Computed values

* LaRh6SiAs3 in No. 187: r2SCAN elastic constant (C11) 309 GPa, elastic constant (C12) 130 GPa, elastic constant (C13) 150 GPa, elastic constant (C33) 276 GPa, elastic constant (C44) 63.6 GPa